{"formula": "Ba3HgFe4(SO4)8", "sg": "P-3", "xc": "r2SCAN+U", "remark": "the magnetic order is undecided", "highest magnetic moment on any atom [μB]": 4.07, "saturation magnetization [T]": 0.11, "energy of the lowest non-ferromagnetic order relative to the ferromagnetic state [meV per magnetic atom]": -3}
{"formula": "Heusler Ir2MnGa", "xc": "DFT-r2SCAN", "highest magnetic moment on any atom [μB]": 3.74, "saturation magnetization [T]": 0.00, "abs((N_↑ − N_↓)/(N_↑ + N_↓)) at EF [%]": 0.00, "energy of the lowest non-ferromagnetic order relative to the ferromagnetic state [meV per magnetic atom]": -40}